Computed values

formula  case  functional  remark  result
reaction Rh(acac)(CO)2* + O* → Rh(CO)2* + CH3C(O)2CHC(CH3)O* on Rh(111)  acac: acetylacetonate  harmonic transition-state theory on RPBE//rev-vdW-DF2  a ligand is bound by another atom than usual; the saddle is only one stage's, and another may be higher; DFT didn't follow the whole path  log10 of the backward rate constant in s⁻¹ (300 °C, per site at unit coverages) 9.3
dissociation of adsorbed CH₃OH into adsorbed CH₂OH and H on O-precovered Mo(110) (10.7 O atoms per nm²)  surface cell area 1.12 nm²  harmonic transition-state theory on RPBE//rev-vdW-DF2  the layer rearranges into a lower form than its reference; the layer has a lower arrangement that the search missed  log10 of the backward rate constant in s⁻¹ (300 °C, per site at unit coverages) 4.3
Langmuir–Hinshelwood step Si₃H₈* + I* → SiH₃SiH₂SiH₂* + HI* on I-precovered (6.5 I per nm²), Si-terminated TaSi₂(101̄2)  surface cell area 1.53 nm²  harmonic transition-state theory on rev-vdW-DF2  this method missed its lab check on clean surfaces' barriers; the surface itself rearranges; an adsorbed state may be short-lived; the barrier may be too high, as the path starts above the reactants' lowest state; the layer rearranges into a higher form than its reference, and a lower one may exist; the search may have missed a lower arrangement of the layer; a lower path, on which other bonds change too, may exist  log10 of the backward rate constant in s⁻¹ (300 °C, per site at unit coverages) 1.2
SiH₄* → SiH₃* + H* on Co/Si-terminated CoSi(100) with 1.3 iPr-amd per nm²  1.56 nm² cell, iPr-amd: N,N'-diisopropylacetamidinate  harmonic transition-state theory on rev-vdW-DF2  this method missed its lab check on clean surfaces' barriers; the saddle has no imaginary mode on a rigid slab; the saddle is mainly another motion than the bond's breaking  log10 of the backward rate constant in s⁻¹ (300 °C, per site at unit coverages) 8.2; log10 of the reaction probability per collision from the gas (300 °C, if the layer doesn't block it) 0.0
decomposition of SiH₃Cl* to SiH₂Cl* + H* over silicon-terminated tetragonal WSi₂(112) with preadsorbed chlorine (8.0 atoms/nm²)  surface cell area 1.24 nm²  harmonic transition-state theory on rev-vdW-DF2  this method missed its lab check on clean surfaces' barriers; the surface itself rearranges; the layer rearranges into a lower form than its reference; the layer rearranges into a higher form than its reference, and a lower one may exist; the layer has a lower arrangement that the search missed; may include a further rebuilding of the surface  log10 of the backward rate constant in s⁻¹ (300 °C, per site at unit coverages) 2.1
O split-off from surface-bound RuO(chd) on Ru(101̄1), leaving Ru(chd)* and O*  chd: 1,3-cyclohexadiene  harmonic transition-state theory on RPBE//rev-vdW-DF2  an adsorbate's ring lies on the surface, and has nearly left its metal  log10 of the backward rate constant in s⁻¹ (300 °C, per site at unit coverages) 9.3
reaction WF₆* + Zn* → WF₅* + ZnF* on the W(110) surface  -  harmonic transition-state theory on RPBE//rev-vdW-DF2  only an estimate, as no saddle converged; further bonds break past the saddle  log10 of the backward rate constant in s⁻¹ (300 °C, per site at unit coverages) -0.9
the reaction SiCl3* → SiCl2* + Cl* on Ru/Si-terminated CsCl-type RuSi(110) precovered with 14.4 Si per nm²  0.97 nm² cell  harmonic transition-state theory on r2SCAN+rVV10//rev-vdW-DF2  the same calculation in rev-vdW-DF2 missed its lab check on clean surfaces' barriers; the surface itself rearranges  log10 of the backward rate constant in s⁻¹ (300 °C, per site at unit coverages) 6.4
the reaction H2O2* → OOH* + H* on Ir(111) precovered with 2.9 CH2CHCH2 per nm²  1.03 nm² cell  harmonic transition-state theory on rev-vdW-DF2  this method missed its lab check on clean surfaces' barriers; an adsorbed state may be short-lived  log10 of the backward rate constant in s⁻¹ (300 °C, per site at unit coverages) 7.4
Ni(C₂H₄)Cl* → NiCl* + C₂H₄* on Al-terminated Ni₂Al₃(101̄1)  -  harmonic transition-state theory on r2SCAN+rVV10//rev-vdW-DF2  the same calculation in rev-vdW-DF2 missed its lab check on barriers; the barrier may be too low, as DFT didn't follow the whole path  log10 of the backward rate constant in s⁻¹ (300 °C, per site at unit coverages) 2.4
elementary step Si₂H₆* → SiH₃SiH₂* + H* on the Si termination of NiSi₂(111) at 15.6 nm⁻² Ni precoverage  surface cell area 1.15 nm²  harmonic transition-state theory on optB88-vdW//rev-vdW-DF2  the same calculation in rev-vdW-DF2 missed its lab check on clean surfaces' barriers; the surface itself rearranges  log10 of the backward rate constant in s⁻¹ (300 °C, per site at unit coverages) 8.7; log10 of the reaction probability per collision from the gas (300 °C) 0.0
reaction HCl* + O* → OH* + Cl* on Al-terminated θ-CuAl2(001) precovered with 13.7 O per nm²  surface cell area 1.46 nm²  harmonic transition-state theory on r2SCAN+rVV10//rev-vdW-DF2  the same calculation in rev-vdW-DF2 missed its lab check on clean surfaces' barriers; the surface itself rearranges; the layer rearranges into a lower form than its reference; the layer has a lower arrangement that the search missed; the saddle has no imaginary mode on a rigid slab; the layer rearranges into a higher form than its reference, and a lower one may exist; may include a further rebuilding of the surface; may be too fast, as any rise to the separated fragments isn't counted  log10 of the backward rate constant in s⁻¹ (300 °C, per site at unit coverages) -5.3
the reaction Ru(tmm)(CO)3* → Ru(CH2C(CH)CH2)(CO)3* + H* on Al/Ru-terminated RuAl(110)  tmm: trimethylenemethane  harmonic transition-state theory on r2SCAN+rVV10//rev-vdW-DF2  the same calculation in rev-vdW-DF2 missed its lab check on barriers; a ligand is bound by another atom than usual; the slab's lower magnetic state isn't used  log10 of the backward rate constant in s⁻¹ (300 °C, per site at unit coverages) -5.2
the reaction SiH2I2* → SiHI2* + H* on Si-terminated CoSi2(111) precovered with 6.3 I per nm²  1.12 nm² cell  harmonic transition-state theory on RPBE//rev-vdW-DF2  the layer rearranges into a lower form than its reference; the layer has a lower arrangement that the search missed  log10 of the backward rate constant in s⁻¹ (300 °C, per site at unit coverages) 7.1
SiH₂Cl₂* → SiH₂Cl* + Cl* on a NiSi(111) slab (Ni/Si-terminated) with a preadsorbed EtCp coverage of 1.9 nm⁻²  surface cell area 1.54 nm²  harmonic transition-state theory on optB88-vdW//rev-vdW-DF2  the same calculation in rev-vdW-DF2 missed its lab check on clean surfaces' barriers; only an estimate, as no saddle converged  log10 of the backward rate constant in s⁻¹ (300 °C, per site at unit coverages) -2.1
the reaction MoOCl3* → MoOCl2* + Cl* on Si-terminated Mo5Si3(110)  -  harmonic transition-state theory on rev-vdW-DF2  this method missed its lab check on barriers; the barrier may be too low, as DFT didn't follow the whole path  log10 of the backward rate constant in s⁻¹ (300 °C, per site at unit coverages) 5.0; log10 of the reaction probability per collision from the gas (300 °C) 0.0
the reaction SiBr2N(CH3)2* → SiBrN(CH3)2* + Br* on Si-terminated HfSi(210) (axes b < c < a)  -  harmonic transition-state theory on optB88-vdW//rev-vdW-DF2  the same calculation in rev-vdW-DF2 missed its lab check on barriers; no saddle was found on the path  log10 of the backward rate constant in s⁻¹ (300 °C, per site at unit coverages) 5.7
the reaction Al(C2H5)2* + ZrF4* → Al(C2H5)2F* + ZrF3* on Al-terminated D023-ZrAl3(110)  -  harmonic transition-state theory on rev-vdW-DF2  this method missed its lab check on barriers; a reactant or product has no intact minimum  log10 of the backward rate constant in s⁻¹ (300 °C, per site at unit coverages) 10.4
the reaction SiHI3* → SiI3* + H* on Si-terminated hexagonal MoSi2(10-11)  -  harmonic transition-state theory on RPBE//rev-vdW-DF2  the surface itself rearranges; an adsorbate has partly split; the saddle is mainly another motion than the bond's breaking; further bonds break past the saddle  log10 of the backward rate constant in s⁻¹ (300 °C, per site at unit coverages) 3.8
reaction Ta(NH3)Cp(CO)2* → Ta(NH2)Cp(CO)2* + H* on N-terminated ε-TaN(10-11)  -  harmonic transition-state theory on r2SCAN+rVV10//rev-vdW-DF2  the same calculation in rev-vdW-DF2 missed its lab check on barriers  log10 of the backward rate constant in s⁻¹ (300 °C, per site at unit coverages) -5.8
splitting of adsorbed SiC into C and Si adatoms on Al/Co-terminated CoAl(110)  -  harmonic transition-state theory on rev-vdW-DF2  this method missed its lab check on barriers  log10 of the backward rate constant in s⁻¹ (300 °C, per site at unit coverages) 3.4
surface reaction cyclo[CH(SiI₂)CHCHCHCH](ads) → cyclo[CH(SiI)CHCHCHCH](ads) + I(ads) on Ti₅Si₃(0001) with mixed Si/Ti termination  -  harmonic transition-state theory on RPBE//rev-vdW-DF2  the program warned about an electronic state; the surface itself rearranges  log10 of the backward rate constant in s⁻¹ (300 °C, per site at unit coverages) -3.3